Simulation summary

According to r2SCAN ΔSCF on r2SCAN+rVV10 geometries, a surface Ru atom (bonded to O and 9 Ru, and to C and Ru of the adsorbate; 1.1 Å below the adsorbate-free surface's top heavy atom; one of 2 alike) beside reacted RuCpEt(CO)2 (split into C7H5O2Ru (on Ru) and C2H5 (on Ru)) on Ru(0001), with a quarter layer of O in hcp hollows (2×2) (coverage 0.99 per nm²) (remark: its lab check passed, but had no case like this; other products may be lower) has a Ru 3d5/2 core-electron binding energy (CEBE) from E_F on a scale anchored to one measured line of 280.18 eV, a Ru 3d5/2 BE shift from the substrate signal of 0.18 eV, a Ru 3d5/2 BE shift from the substrate line (initial-state part only) of 0.18 eV and a Ru 3d5/2 final-state shift vs. the substrate line of 0.00 eV.